α-germanium, Au at a substitutional site (AuGe), at the measured lattice, charge 0, spin 1/2, about Cs symmetry, nucleus: Ge with 3 Ge at 2.43 to 2.48 Å and 1 Au at 2.48 Å, with the most spin, mean of 2 alike by DFT-HSE06 (remark: sensitive to the k-mesh; rough, as it's sensitive to the k-mesh; the isotropic part lacks core polarization) → a$_{iso}$(⁷³Ge) -40.5 MHz, anisotropic ⁷³Ge hyperfine coupling constant b (A∥ = a + 2b) -8.69 MHz